Simulation summary

three-coordinated Ge defect (2 × Ge, 1 × O neighbors) near the interface of Ge(001) with SiO₂, located in Ge, interface 1 at a distance of 0.6 Å by r2SCAN meta-GGA (remark: one site in one model; one charge is only metastable; the same calculation in HSE06 failed its lab check on Si and SiC) => defect level (+1/0) above E_V of germanium -0.15 eV, defect level (+1/-1) above E_V of germanium -0.17 eV, defect level (0/-1) above E_V of germanium -0.19 eV